Computed values

* NiAs-type CrTe, (0001)-layered antiferromagnetic order: PBE (remark: doubtful: it includes the strain energy of another functional's geometry) energy relative to the ferromagnetic start 82.09 meV per Cr atom
* CuAl2-type CrSb₂ in I4/mcm, (110)-layered antiferromagnetic order: rSCAN (remark: doubtful: it includes the strain energy of another functional's geometry) energy relative to the ferromagnetic start 0.74 meV per Cr atom
* Cr₂CdS₄ thiospinel, non-spin-polarized: LDA energy relative to the ferromagnetic start 789.9 meV per Cr atom
* Cr₄CdMgSe₈ in F4̄3m, (001)-layered antiferromagnetic order: PBE (remark: doubtful: it includes the strain energy of another functional's geometry) energy relative to the ferromagnetic start 67.93 meV per Cr atom
* Cr₄AlAuS₈ in F4̄3m, non-spin-polarized: HSE06 (remark: doubtful: it includes the strain energy of another functional's geometry) energy relative to the ferromagnetic start 2261 meV per Cr atom
* NiAs-type CrSb in P63/mmc, no spin: LDA (remark: doubtful: it includes the strain energy of another functional's geometry) energy relative to the ferromagnetic start 44.25 meV per Cr atom
* cubic spinel Cr₂CdO₄, (001)-layered antiferromagnetic order: PBEsol+U (remark: doubtful: it includes the strain energy of another functional's geometry) energy relative to the ferromagnetic start 20.93 meV per Cr atom
* CrSBr in Pmmn, spins alternating (110) planes: LDA (remark: doubtful: it includes the strain energy of another functional's geometry) energy relative to the ferromagnetic start 32.79 meV per Cr atom
* Cr₂NaKSe₄ in C2/m, non-spin-polarized: PBEsol energy relative to the ferromagnetic start 836.7 meV per Cr atom
* monoclinic Cr₃Te₄, non-spin-polarized: optB88-vdW (remark: doubtful: it includes the strain energy of another functional's geometry) energy relative to the ferromagnetic start 602.8 meV per Cr atom